Simulation summary

Cl⁻ binding to [SnCl(H2O)3]⁺ in water (giving [SnCl2(H2O)2] + H2O) by PBE0-D3(BJ)/SMD//B3LYP-D4 with 12 explicit outer waters (remark: the same calculation in ωB97M-V/SMD missed its lab check; the method's mean absolute error on like measurements is 2.2 log units) → decadic logarithm of the complexation constant at 25 °C -1.5
the aqueous equilibrium [Fe(H2O)6]²⁺ + C2H8N2 ⇌ [Fe(C2H8N2)(H2O)4]²⁺ + 2 H2O, ligand, in any protonation state: ethylenediamine by ωB97M-V/C-PCM//B3LYP-D4 with no outer waters (remark: the same calculation in ωB97M-V/SMD missed its lab check) → decadic logarithm of the complexation constant at 25 °C 12.4
reaction [Cu(H2O)6]²⁺ + C3H5NO2S²⁻ ⇌ [Cu(C3H5NO2S)(H2O)3] + 3 H2O in aqueous solution, ligand, in any protonation state: L-cysteinate by ωB97M-V/C-PCM//B3LYP-D4 with no outer waters (remark: the same calculation in ωB97M-V/SMD missed its lab check) → decadic logarithm of the complexation constant at 25 °C 35.9
aqueous-phase equilibrium with reactants [Ag(H2O)5]⁺ + C2H8N2 and products [Ag(C2H8N2)(H2O)2]⁺ + 3 H2O, ligand, in any protonation state: ethylenediamine by LC-ωPBE-D3(BJ)/SMD//B3LYP-D4 with no outer waters (remark: the same calculation in ωB97M-V/SMD missed its lab check; the method's mean absolute error on like measurements is 8.8 log units; a structure keeps a stray imaginary mode) → decadic logarithm of the complexation constant at 25 °C 11.2
the aqueous equilibrium [VO(H2O)5]²⁺ + F⁻ ⇌ [VOF(H2O)4]⁺ + H2O by ωB97M-V/C-PCM//B3LYP-D4 with no outer waters (remark: the same calculation in ωB97M-V/SMD missed its lab check) → decadic logarithm of the complexation constant at 25 °C 26.1
the aqueous equilibrium [FeF4(H2O)2]⁻ + F⁻ ⇌ [FeF5(H2O)]²⁻ + H2O by ωB97M-V/C-PCM//B3LYP-D4 with no outer waters (remark: the same calculation in ωB97M-V/SMD missed its lab check) → decadic logarithm of the complexation constant at 25 °C 9.0
the aqueous equilibrium [WF6(H2O)] + F⁻ ⇌ [WF7]⁻ + H2O by ωB97M-V/C-PCM//B3LYP-D4 with no outer waters (remark: the same calculation in ωB97M-V/SMD missed its lab check) → decadic logarithm of the complexation constant at 25 °C 26.0
aqueous equilibrium [Ga(H2O)6]³⁺ + P2O7⁴⁻ ⇌ [Ga(HP2O7)(OH)(H2O)3]⁻ + 2 H2O, ligand, in any protonation state: pyrophosphate by r²SCAN-D4/SMD//B3LYP-D4 with no outer waters (remark: the same calculation in ωB97M-V/SMD missed its lab check; the method's mean absolute error on like measurements is 8.8 log units) → decadic logarithm of the complexation constant at 25 °C 49.1
ligand substitution [Co(H2O)6]²⁺ + C4H2O4²⁻ ⇄ [Co(C4H2O4)(H2O)5]⁰ + H2O in aqueous medium, ligand, in any protonation state: maleate by PBE0-D3(BJ)/SMD//B3LYP-D4 with no outer waters (remark: the same calculation in ωB97M-V/SMD missed its lab check; the method's mean absolute error on like measurements is 8.8 log units) → decadic logarithm of the complexation constant at 25 °C 11.4
the aqueous equilibrium [Al(H2O)6]³⁺ + C6H6NO6³⁻ ⇌ [Al(C6H6NO6)(H2O)2] + 4 H2O, ligand, in any protonation state: nitrilotriacetate by ωB97M-V/SMD//B3LYP-D4 with no outer waters (remark: this method missed its lab check; the method's mean absolute error on like measurements is 8.1 log units) → decadic logarithm of the complexation constant at 25 °C 46.5, ΔrG° at 25 °C -265.6 kJ/mol
anation of [Mn(H2O)6]³⁺ by HO2⁻ in aqueous medium to yield [Mn(HO2)(H2O)5]²⁺ and H2O, ligand, in any protonation state: peroxide by LC-ωPBE-D3(BJ)/SMD//B3LYP-D4 with no outer waters (remark: the same calculation in ωB97M-V/SMD missed its lab check; the method's mean absolute error on like measurements is 8.8 log units; spin-contaminated) → decadic logarithm of the complexation constant at 25 °C 33.0
complex formation step Fe(CN)2(H2O)4 + CN⁻ ⇄ Fe(CN)3(H2O)3⁻ + H2O in aqueous medium, ligand, in any protonation state: cyanide by ωB97M-V/SMD//B3LYP-D4 with 12 explicit outer waters (remark: this method missed its lab check; the method's mean absolute error on like measurements is 1.8 log units; a species may have a lower form) → decadic logarithm of the complexation constant at 25 °C 3.7, ΔrG° at 25 °C -21.1 kJ/mol
reaction of aqueous BiF3(H2O)4 with F⁻ to form BiF4(H2O)⁻ and 3 H2O by r²SCAN-D4/SMD//B3LYP-D4 with 12 explicit outer waters (remark: the same calculation in ωB97M-V/SMD missed its lab check; the method's mean absolute error on like measurements is 1.9 log units) → decadic logarithm of the complexation constant at 25 °C 0.7
complex formation step [CoCl5(H2O)]²⁻ + Cl⁻ ⇄ [CoCl6]³⁻ + H2O in aqueous medium by PBE0-D3(BJ)/SMD//B3LYP-D4 with no outer waters (remark: the same calculation in ωB97M-V/SMD missed its lab check; the method's mean absolute error on like measurements is 8.8 log units; a closed shell was kept, though an open one is lower; a species may have a lower form) → decadic logarithm of the complexation constant at 25 °C -6.2
reaction [Au(H2O)2]⁺ + C3H3N2⁻ ⇌ [Au(C3H4N2)(OH)] + H2O in water, ligand, in any protonation state: pyrazole by ωB97M-V/SMD//B3LYP-D4 with 12 explicit outer waters (remark: this method missed its lab check; the method's mean absolute error on like measurements is 1.8 log units) → decadic logarithm of the complexation constant at 25 °C 17.0, ΔrG° at 25 °C -96.9 kJ/mol
the aqueous equilibrium [Bi(H2O)8]³⁺ + HO2⁻ ⇌ [Bi(H2O2)(OH)(H2O)4]²⁺ + 3 H2O, ligand, in any protonation state: peroxide by ωB97M-V/SMD//B3LYP-D4 with 12 explicit outer waters (remark: this method missed its lab check; the method's mean absolute error on like measurements is 1.8 log units) → decadic logarithm of the complexation constant at 25 °C 6.6, ΔrG° at 25 °C -37.7 kJ/mol
aqueous complexation of [In(H2O)6]³⁺ with the dianion C3H5NO2S²⁻ yielding [In(C3H5NO2S)(H2O)4]⁺ plus 2 H2O, ligand, in any protonation state: L-cysteinate by PBE0-D3(BJ)/SMD//B3LYP-D4 with no outer waters (remark: the same calculation in ωB97M-V/SMD missed its lab check; the method's mean absolute error on like measurements is 8.8 log units) → decadic logarithm of the complexation constant at 25 °C 40.7
the aqueous equilibrium [Sr(H2O)9]²⁺ + F⁻ ⇌ [SrF(H2O)7]⁺ + 2 H2O by r²SCAN-D4/SMD//B3LYP-D4 with no outer waters (remark: the same calculation in ωB97M-V/SMD missed its lab check; the method's mean absolute error on like measurements is 8.8 log units) → decadic logarithm of the complexation constant at 25 °C 12.0
the aqueous equilibrium [Sn(H2O)5]²⁺ + H2PO4⁻ ⇌ [Sn(H2PO4)(H2O)4]⁺ + H2O, ligand, in any protonation state: phosphate by r²SCAN-D4/SMD//B3LYP-D4 with no outer waters (remark: the same calculation in ωB97M-V/SMD missed its lab check; the method's mean absolute error on like measurements is 8.8 log units) → decadic logarithm of the complexation constant at 25 °C 8.3
complexation reaction [In(C2H7NO)(H2O)4]³⁺ + C2H7NO = [In(C2H7NO)2(H2O)2]³⁺ + 2 H2O in water, ligand, in any protonation state: ethanolamine by LC-ωPBE-D3(BJ)/SMD//B3LYP-D4 with no outer waters (remark: the same calculation in ωB97M-V/SMD missed its lab check; the method's mean absolute error on like measurements is 8.8 log units) → decadic logarithm of the complexation constant at 25 °C 9.6
aqueous complexation of [Ru(H2O)6]³⁺ with the dianion C2H2O2S²⁻ yielding [Ru(C2H2O2S)(H2O)4]⁺ plus 2 H2O, ligand, in any protonation state: thioglycolate by ωB97M-V/SMD//B3LYP-D4 with no outer waters (remark: this method missed its lab check; the method's mean absolute error on like measurements is 8.1 log units) → decadic logarithm of the complexation constant at 25 °C 48.0, ΔrG° at 25 °C -274.2 kJ/mol
the aqueous equilibrium [SnF3(H2O)3]⁺ + F⁻ ⇌ [SnF4(H2O)2] + H2O by DLPNO-CCSD(T)/CBS//B3LYP-D4 plus ωB97M-V/SMD solvation with no outer waters (remark: the same calculation in ωB97M-V/SMD missed its lab check; the method's mean absolute error on like measurements is 9.5 log units) → decadic logarithm of the complexation constant at 25 °C 26.2
aqueous complexation of [Ga(H2O)6]³⁺ with the dianion C2H6O7P2²⁻ yielding [Ga(C2H6O7P2)(H2O)4]⁺ plus 2 H2O, ligand, in any protonation state: 1-hydroxyethane-1,1-diphosphonate by PBE0-D3(BJ)/SMD//B3LYP-D4 with no outer waters (remark: the same calculation in ωB97M-V/SMD missed its lab check; the method's mean absolute error on like measurements is 8.8 log units) → decadic logarithm of the complexation constant at 25 °C 26.0
reaction [Sr(H2O)9]²⁺ + SO4²⁻ ⇌ [Sr(SO4)(H2O)7] + 2 H2O in aqueous solution, ligand, in any protonation state: sulfate by ωB97M-V/SMD//B3LYP-D4 with no outer waters (remark: this method missed its lab check; the method's mean absolute error on like measurements is 8.1 log units) → decadic logarithm of the complexation constant at 25 °C 6.3, ΔrG° at 25 °C -35.8 kJ/mol
anation of [In(H2O)6]³⁺ by H3SiO4⁻ in aqueous medium to yield [In(H3SiO4)(H2O)5]²⁺ and H2O, ligand, in any protonation state: silicate by ωB97M-V/SMD//B3LYP-D4 with no outer waters (remark: this method missed its lab check; the method's mean absolute error on like measurements is 8.1 log units) → decadic logarithm of the complexation constant at 25 °C 17.2, ΔrG° at 25 °C -98.2 kJ/mol
the aqueous equilibrium [NiCl3(H2O)3]⁻ + Cl⁻ ⇌ [NiCl4(H2O)2]²⁻ + H2O by LC-ωPBE-D3(BJ)/SMD//B3LYP-D4 with no outer waters (remark: the same calculation in ωB97M-V/SMD missed its lab check; the method's mean absolute error on like measurements is 8.8 log units; a species may have a lower form) → decadic logarithm of the complexation constant at 25 °C -0.8
reaction [Zn(H2O)6]²⁺ + C4H5NO4²⁻ ⇌ [Zn(C4H5NO4)(H2O)3] + 3 H2O in aqueous solution, ligand, in any protonation state: iminodiacetate by ωB97M-V/SMD//B3LYP-D4 with 12 explicit outer waters (remark: this method missed its lab check; the method's mean absolute error on like measurements is 1.8 log units; a structure keeps a stray imaginary mode) → decadic logarithm of the complexation constant at 25 °C 14.1, ΔrG° at 25 °C -80.2 kJ/mol
reaction [Cu(H2O)4]⁺ + CH3O3S⁻ ⇌ [Cu(CH3O3S)(H2O)3] + H2O in water, ligand, in any protonation state: methanesulfonate by r²SCAN-D4/SMD//B3LYP-D4 with no outer waters (remark: the same calculation in ωB97M-V/SMD missed its lab check; the method's mean absolute error on like measurements is 8.8 log units) → decadic logarithm of the complexation constant at 25 °C 1.5
reaction [Ni(H2O)6]²⁺ + C7H3NO4²⁻ ⇌ [Ni(C7H3NO4)(H2O)3] + 3 H2O in aqueous solution, ligand, in any protonation state: dipicolinate by r²SCAN-D4/SMD//B3LYP-D4 with no outer waters (remark: the same calculation in ωB97M-V/SMD missed its lab check; the method's mean absolute error on like measurements is 8.8 log units) → decadic logarithm of the complexation constant at 25 °C 21.2
the aqueous equilibrium [Co(H2O)6]²⁺ + C2H8N2 ⇌ [Co(C2H8N2)(H2O)4]²⁺ + 2 H2O, ligand, in any protonation state: ethylenediamine by r²SCAN-D4/SMD//B3LYP-D4 with 12 explicit outer waters (remark: the same calculation in ωB97M-V/SMD missed its lab check; the method's mean absolute error on like measurements is 1.9 log units; a structure keeps a stray imaginary mode) → decadic logarithm of the complexation constant at 25 °C 10.0
solution equilibrium Cl^- + [Mn(H2O)6]^3+ <=> [MnCl(H2O)5]^2+ + H2O with water as the solvent by ωB97M-V/SMD//B3LYP-D4 with 12 explicit outer waters (remark: this method missed its lab check; the method's mean absolute error on like measurements is 1.8 log units) → decadic logarithm of the complexation constant at 25 °C 1.0, ΔrG° at 25 °C -5.9 kJ/mol
complexation equilibrium [Sn(H2O)5]²⁺(aq) + C6H5O7³⁻(aq) ⇌ [Sn(C6H5O7)(H2O)]⁻(aq) + 4 H2O, ligand, in any protonation state: citrate by PBE0-D3(BJ)/SMD//B3LYP-D4 with 12 explicit outer waters (remark: the same calculation in ωB97M-V/SMD missed its lab check; the method's mean absolute error on like measurements is 2.2 log units) → decadic logarithm of the complexation constant at 25 °C 12.6